First-principles data

According to r2SCAN+rVV10 with HSE06 band edges, ZrSi2(010)/Ba4As2O(001) (remark: this method failed a lab check: a barrier's change between two metals on one substrate) has a Φ_Bn of 0.0460 eV and a Φ_Bp of 1.09 eV.
At the r2SCAN+rVV10 with HSE06 band edges level, monolayer MoS2 on Nb(110) (remark: the sheet didn't stay whole; this method failed a lab check: a barrier's change between two contacts, against spectra) shows a Φ_Bn of 0.819 eV and a Φ_Bp of 1.26 eV.
According to r2SCAN with hybrid band edges, 4H-SiC with a Nb2O5 overlayer (remark: a learned potential made the glass; this method failed a lab check: barrier for electrons) has a conduction-band edge of Nb2O5 above that of 4H-SiC of -0.182 eV.
According to r2SCAN+rVV10 with HSE06 band edges, Bi(0001) on β-gallia-structured Ga2O3(010) has a Φ_Bn of 1.25 eV.
According to r2SCAN+rVV10 with HSE06 band edges, NbAs2(10-1)/hexagonal CdSe(10-10) (remark: this method failed a lab check: a barrier's change between two metals on one substrate) has a Φ_Bn of 0.265 eV and a Φ_Bp of 1.19 eV.
In experiments on Au on BP, the Schottky barrier for holes is 0.87 eV (300 K, p-type). At the r2SCAN with HSE06 band edges level, Au on top of BP(001) (remark: this method failed a lab check: a barrier's change between two contacts on one III–V crystal; this method failed a lab check: a barrier's change between two nitrides or other such compounds on Si or Ge) shows a Φ_Bn of 1.03 eV and a Φ_Bp of 0.919 eV.
According to r2SCAN+rVV10 with HSE06 band edges, ScGe2(010)/CuSbS2(001) (remark: this method failed a lab check: a barrier's change between two metals on one substrate) has a Φ_Bn of 0.314 eV and a Φ_Bp of 1.33 eV.
At the r2SCAN+rVV10 with HSE06 band edges level, W(110) on Sr-terminated SrHfO3(010) shows a Φ_Bn of 1.54 eV.
At the r2SCAN+rVV10 with HSE06 band edges level, Au(111)/MgTiO3(0001) (remark: this method failed a lab check: a barrier's change between two metals on one substrate) shows a Φ_Bn of 2.75 eV and a Φ_Bp of 2.52 eV.
At the r2SCAN+rVV10 with HSE06 band edges level, I4/mmm WSi2(001) on P63/mmc MoS2(0001), fit 2 (remark: this method failed a lab check: a barrier's change between two metals on one substrate) shows a Φ_Bn of 0.615 eV and a Φ_Bp of 0.831 eV.
At the r2SCAN+rVV10 with HSE06 band edges level, Fm-3m Ir(110) on Ia-3 Dy2O3(110) (remark: this method failed a lab check: a barrier's change between two metals on one substrate; 4f levels left out) shows a Φ_Bn of 2.08 eV and a Φ_Bp of 3.41 eV.
According to r2SCAN+rVV10 with HSE06 band edges, Ag(111)/PbTi3O7(001) (remark: this method failed a lab check: a barrier's change between two metals on one substrate) has a Φ_Bn of 0.794 eV and a Φ_Bp of 2.49 eV.
When W on Al2O3 is measured, the Schottky barrier for electrons is 3.9 eV (film, STM hot-electron injection). According to r2SCAN+rVV10 with HSE06 band edges, W(110) on corundum-structured Al2O3(0001) has a Φ_Bn of 4.87 eV.
According to r2SCAN+rVV10 with HSE06 band edges, Co2FeGa(110)/Ba3As14(010) (remark: this method failed a lab check: a barrier's change between two metals on one substrate) has a Φ_Bn of 0.868 eV and a Φ_Bp of 0.891 eV.
At the r2SCAN+rVV10 with HSE06 band edges level, I4/mmm NbGa3(101) on I4/mmm Ca4As2O(001) (remark: this method failed a lab check: a barrier's change between two metals on one substrate) shows a Φ_Bn of 0.430 eV and a Φ_Bp of 1.43 eV.
According to r2SCAN+rVV10 with HSE06 band edges, Fm-3m Co2MnGe(110) on Fm-3m Na2Se(110), fit 2 (remark: this method failed a lab check: a barrier's change between two metals on one substrate) has a Φ_Bn of 0.274 eV and a Φ_Bp of 2.67 eV.